formula & theory & remark & Cahill minimum lattice thermal conductivity at room temperature [W/(m K)] & Cahill-Pohl lower limit to the thermal conductivity at high T [W/(m K)] & compressional wave velocity [km s⁻¹] & S-wave velocity [km s⁻¹] \\
\hline
amorphous As$_{45}$S$_{55}$ & r2SCAN+rVV10 & a learned potential made the glass; its conductivities tend to be high & 0.32 & 0.33 & 2.54 & 1.37 \\
amorphous Si$_{17}$C$_{49}$N$_{10}$H$_{24}$ (at.%, 1.893 g/cc) & r2SCAN+rVV10 & a learned potential made the glass & 1.5 & 2.0 & 8.06 & 4.73 \\
amorphous Si$_{53}$N$_{26}$O$_8$H$_{13}$ (2.185 g/cc) & r2SCAN+rVV10 & a learned potential made the glass & 1.2 & 1.4 & 7.17 & 4.29 \\
amorphous (TiO$_2$)$_{0.675}$(Al$_2$O$_3$)$_{0.325}$ & r2SCAN+rVV10 & a learned potential made the glass & 1.4 & 1.7 & 7.37 & 3.94 \\
amorphous (Al$_2$O$_3$)$_{0.6}$(GeO$_2$)$_{0.32}$(ZrO$_2$)$_{0.08}$ & r2SCAN+rVV10 & a learned potential made the glass & 1.3 & 1.6 & 6.92 & 3.69 \\
amorphous Hf$_{0.82}$Sc$_{0.18}$O$_{1.296}$N$_{0.409}$ & r2SCAN+rVV10 & a learned potential made the glass & 0.93 & 1.0 & 4.94 & 2.58 \\
amorphous (Al$_2$O$_3$)$_{0.62}$(Y$_2$O$_3$)$_{0.38}$ & r2SCAN+rVV10 & a learned potential made the glass & 1.2 & 1.4 & 6.47 & 3.52 \\
amorphous Sn$_{12}$Ge$_{35}$S$_{53}$ & r2SCAN+rVV10 & a learned potential made the glass; its conductivities tend to be high & 0.43 & 0.44 & 3.17 & 1.76 \\
amorphous Si42C41H17 at 1.916 g/cm³ & r2SCAN+rVV10 & a learned potential made the glass & 1.3 & 1.7 & 8.20 & 5.19 \\
amorphous B$_{18}$C$_{65}$N$_{17}$ (2.546 g/cc) & r2SCAN+rVV10 & a learned potential made the glass & 1.9 & 3.8 & 12.4 & 7.32 \\
amorphous (In$_2$O$_3$)$_{0.421}$(Ga$_2$O$_3$)$_{0.167}$(ZnO)$_{0.254}$(SnO$_2$)$_{0.159}$ & r2SCAN+rVV10 & a learned potential made the glass & 0.94 & 1.1 & 5.11 & 2.59 \\
amorphous (ZrO$_2$)$_{0.693}$(Ta$_2$O$_5$)$_{0.307}$ & r2SCAN+rVV10 & a learned potential made the glass & 0.89 & 0.98 & 4.73 & 2.50 \\
amorphous (ZrO$_2$)$_{0.562}$(HfO$_2$)$_{0.396}$(Lu$_2$O$_3$)$_{0.042}$ & r2SCAN+rVV10 & a learned potential made the glass & 0.99 & 1.1 & 5.34 & 2.76 \\
amorphous Si$_{0.82}$Al$_{0.18}$O$_{1.319}$N$_{0.394}$ & r2SCAN+rVV10 & a learned potential made the glass & 1.2 & 1.5 & 7.05 & 4.16 \\
amorphous (ZnO)$_{0.889}$(Al$_2$O$_3$)$_{0.083}$(In$_2$O$_3$)$_{0.028}$ & r2SCAN+rVV10 & a learned potential made the glass & 0.99 & 1.1 & 5.36 & 2.63 \\
amorphous Zr39La22Si20Y19 oxide & r2SCAN+rVV10 & a learned potential made the glass & 0.95 & 1.1 & 5.35 & 2.81 \\
amorphous Al73Zr27 oxide & r2SCAN+rVV10 & a learned potential made the glass & 1.3 & 1.7 & 7.12 & 3.87 \\
amorphous (SiO$_2$)$_{0.77}$(TiO$_2$)$_{0.23}$ & r2SCAN+rVV10 & a learned potential made the glass & 0.97 & 1.1 & 5.43 & 3.21 \\
amorphous Si$_{22}$C$_{57}$H$_{21}$ (at.%, 2.175 g/cc) & r2SCAN+rVV10 & a learned potential made the glass & 1.6 & 2.3 & 8.96 & 5.13 \\
amorphous Hf$_{0.85}$Lu$_{0.09}$Si$_{0.06}$O$_{0.782}$N$_{0.782}$ & r2SCAN+rVV10 & a learned potential made the glass & 0.90 & 1.0 & 4.86 & 2.52 \\
amorphous Si$_{10}$Te$_{90}$ (at.%) & r2SCAN+rVV10 & a learned potential made the glass; its conductivities tend to be high & 0.22 & 0.22 & 2.11 & 1.14 \\
amorphous (HfO$_2$)$_{0.717}$(Al$_2$O$_3$)$_{0.156}$(ZrO$_2$)$_{0.127}$ & r2SCAN+rVV10 & a learned potential made the glass & 1.0 & 1.1 & 5.16 & 2.72 \\
amorphous (In$_2$O$_3$)$_{0.411}$(Ga$_2$O$_3$)$_{0.14}$(ZnO)$_{0.233}$(SnO$_2$)$_{0.217}$ & r2SCAN+rVV10 & a learned potential made the glass & 0.95 & 1.1 & 5.22 & 2.63 \\
amorphous (La$_2$O$_3$)$_{0.5}$(Al$_2$O$_3$)$_{0.387}$(ZrO$_2$)$_{0.113}$ & r2SCAN+rVV10 & a learned potential made the glass & 0.88 & 0.98 & 5.20 & 2.64 \\
amorphous Si$_{44}$C$_{56}$ (at.%, 2.537 g/cc) & r2SCAN+rVV10 & a learned potential made the glass; the glass is under strong stress & 1.5 & 2.3 & 9.92 & 6.32 \\
an amorphous solid of 15.0% As, 10.0% Si, 75.0% Te by atoms & r2SCAN+rVV10 & a learned potential made the glass; its conductivities tend to be high & 0.23 & 0.23 & 2.16 & 1.16 \\
amorphous Ge43Se40Te17 & r2SCAN+rVV10 & a learned potential made the glass; its conductivities tend to be high & 0.30 & 0.31 & 2.50 & 1.38 \\
amorphous Hf61Ta17Zr17Pb5 oxide & r2SCAN+rVV10 & a learned potential made the glass & 0.86 & 0.94 & 4.51 & 2.38 \\
amorphous Si$_9$Se$_{91}$ & r2SCAN+rVV10 & a learned potential made the glass; its conductivities tend to be high & 0.23 & 0.24 & 2.04 & 1.08 \\
amorphous (In$_2$O$_3$)$_{0.342}$(SnO$_2$)$_{0.389}$(ZnO)$_{0.161}$(GeO$_2$)$_{0.107}$ & r2SCAN+rVV10 & a learned potential made the glass & 0.92 & 1.0 & 5.09 & 2.54 \\
amorphous Ge$_5$Te$_{75}$Se$_{20}$ & r2SCAN+rVV10 & a learned potential made the glass; its conductivities tend to be high & 0.22 & 0.23 & 2.13 & 1.12 \\
amorphous As$_{32}$Te$_{29}$Se$_{39}$ & r2SCAN+rVV10 & a learned potential made the glass; its conductivities tend to be high & 0.24 & 0.24 & 2.12 & 1.10 \\